{"compound": "Ga3Pd5", "space_group": "Pbam, #55", "system": "r2SCAN structure, axes c < a < b", "method": "HSE06 + Boltzmann transport with a constant mean free path", "remark": "the same calculation in r2SCAN missed its lab check; a component's sign depends on the scattering that is assumed", "ordinary RH (B ∥ a, B → 0, 295 K) [×10⁻¹⁰ m³/C]": -2.33, "weak-field ordinary Hall coefficient at 295 K with the magnetic field along the b axis [×10⁻¹⁰ m³/C]": -4.09, "weak-field ordinary Hall constant at 295 K for a c-axis field (positive if hole-like) [×10⁻¹⁰ m³/C]": -3.65, "direction-averaged ordinary low-field Hall coefficient RH at 295 K (negative for electrons) [×10⁻¹⁰ m³/C]": -3.36}
{"compound": "gaseous AsI2⁻", "system": "singlet, anion of: arsenic diiodide", "method": "r2SCAN-D4//ωB97X-D3(BJ)", "remark": "a ground state's spin is unsure", "E(triplet) − E(singlet) [eV]": -0.12}
{"compound": "c-Si", "system": "Zr_i, charge +2, spin 1, about C3v symmetry, nucleus: Zr with 10 Si at 2.52 to 2.85 Å, part of the defect and with the most spin", "method": "HSE06", "remark": "hardly checked against measurements for such a metal; the orbital term is left out, and may be large; the isotropic part lacks core polarization", "b(⁹¹Zr) (axial hf coupling, A∥ = a + 2b) [MHz]": 3.10}
{"compound": "an O vacancy with added N near the interface of amorphous SiO2 on amorphous InGaZnO4 (model 2)", "system": "0.5 Å into the amorphous InGaZnO4 from interface 2", "method": "HISS", "remark": "one site in one model; the defect moves or rebonds away from this site; a lower structure may be missing; includes a wider rearrangement of the stack; not checked against measurements", "energy released on binding a free N atom, with the defect in charge state +2 both before and after [eV]": 1.61, "Eb(N) at EF = EV of a-InGaZnO4 (vs. free N atom, Eb > 0 means bound) [eV]": 2.36, "Eb(N) at EF = midgap of a-InGaZnO4 (vs. free N atom, Eb > 0 means bound) [eV]": 1.61}
{"compound": "layered hexagonal (held flat) AlN with La on 8.33% of the cation sites", "system": "clamped to the wurtzite phase's (0001) plane at -2% biaxial strain, one quasi-random Al44La4N48 cell", "method": "r2SCAN+rVV10", "mean Bader charge on Al atoms [e]": 2.50, "mean Bader charge on La atoms [e]": 1.79, "mean Bader charge on N atoms [e]": -2.44}
{"compound": "gaseous 1-dimethylamino-2-propanol (Hdmap)", "system": "O atom (bonded to H and C), isolated molecule", "method": "r2SCAN on r2SCAN+rVV10 geometries", "Q_Bader of O (ground state) [e]": -1.19, "final-state Bader charge of O, including the core-hole charge [e]": -0.71}
{"compound": "gaseous AlBr3(py)", "system": "name: tribromo(pyridine)aluminium", "method": "B2GP-PLYP-D3(BJ)//ωB97X-D3(BJ)", "remark": "not checked against measurements", "vertical ionization energy [eV]": 9.59, "adiabatic ionization energy (AIE) [eV]": 9.00, "electron affinity (vertical) [eV]": 0.84, "adiabatic electron affinity [eV]": 1.33, "vertical electron detachment energy of the anion [eV]": 1.61}
{"compound": "clean TiN(100)", "system": "ordered monolayer of the phosphonic acid C4H11O3P (R-PO(OH)2 → RPO3H* + ½ H2, R = butyl), 3.74 molecules per nm², 1 per cell", "method": "rev-vdW-DF2", "remark": "this kind of calculation missed its lab check", "height of the monolayer's topmost atom above that of the uncoated surface, excluding hydrogen atoms [angstrom]": 6.0}
{"compound": "bare Cu(111) slab", "system": "C atom (in C3H11AlN; bonded to 3 H and N; one of 3 alike) of reacted AlH3(NMe3) (split into C3H11AlN (on Cu) and H (on Cu)), coverage 1.14 per nm²", "method": "PBEsol ΔSCF on r2SCAN+rVV10 geometries", "remark": "not checked against measurements; other products may be lower; the hole is probably overscreened in this small cell", "core-level C 1s binding-energy shift (relative to C bonded to 3 H and N in gaseous AlH3(NMe3), after adding the adsorbate-free surface's work function) [eV]": -0.34}
{"compound": "the gas-phase reaction Sc(dmamp)3 → Sc(dmamp)2 + dmamp", "system": "dmamp: 1-dimethylamino-2-methyl-2-propoxo", "method": "a collision-limit estimate on r2SCAN-D4//PBE0-D3(BJ)", "remark": "not checked against measurements; the functionals disagree widely", "upper-bound log10 k(p→∞) at 200 °C, with k in s⁻¹": -30.7, "upper-bound log10 k(p→∞) at 300 °C, with k in s⁻¹": -21.4, "upper-bound log10 k(p→∞) at 400 °C, with k in s⁻¹": -14.9}
{"compound": "isolated C⁰–Rh⁰ atom pair", "system": "lowest electronic state found, relative to the separate atoms", "method": "scalar-relativistic LDA", "remark": "not checked against measurements", "E_int at R = 1 Å [eV]": 22.36, "E_int at R = 1.1 Å [eV]": 8.216, "E_int at R = 1.2 Å [eV]": 0.114, "E_int at R = 1.3 Å [eV]": -4.467, "E_int at R = 1.4 Å [eV]": -6.905}
{"compound": "isolated Hf⁰–Re⁰ atom pair", "system": "lowest electronic state found, relative to the separate atoms", "method": "scalar-relativistic LDA", "remark": "not checked against measurements", "E_int at R = 0.45 Å [eV]": 7133.0, "E_int at R = 0.5 Å [eV]": 5011.3, "E_int at R = 0.6 Å [eV]": 2536.4, "E_int at R = 0.7 Å [eV]": 1357.2, "E_int at R = 0.8 Å [eV]": 760.7, "E_int at R = 0.9 Å [eV]": 436.5}
{"compound": "AlI3* → AlI2* + I* on Al/Co-terminated CoAl(110)", "method": "optB88-vdW//rev-vdW-DF2", "remark": "the same calculation in rev-vdW-DF2 missed its lab check; it probably has a faster way to split", "apparent activation energy relative to the gas-phase reactant [eV]": -3.27}
{"compound": "Ge-doped InP (F-43m, 6.25% of P sites substituted, 1.2×10²¹ cm⁻³)", "system": "periodic array of neutral dopants, at the undoped r2SCAN+rVV10 lattice, no spin-orbit coupling", "method": "TASK on r2SCAN geometries", "remark": "the same calculation in HSE06 missed its lab check", "calculated change in the gap between the host-like VBM and CBM on doping [eV]": -0.171}
{"compound": "amorphous In-Ga oxide (In:Ga = 1:5)", "system": "O atom (bonded to 2 In and 1 Ga at 1.88 to 2.20 Å), defect-free, quenched sample 2", "method": "r2SCAN with semicore states", "remark": "such values missed their lab check; a learned potential made the glass", "¹⁷O quadrupole coupling constant (C_Q) [MHz]": 5.46}
{"compound": "4H-SiC", "space_group": "P63mc, #186", "system": "Si_C–C_i complex, 4H polytype, charge 0, C1 symmetry, local vibrational mode: the 3rd highest of 3, mostly of atoms other than the defect's C, in a phonon gap", "method": "r2SCAN", "remark": "its lab check passed, but had no case like this", "ν_harm [1/cm]": 669, "harmonic wavenumber for ²⁸Si → ³⁰Si substitution at a site 1.85 Å from the C atom of the defect [1/cm]": 659}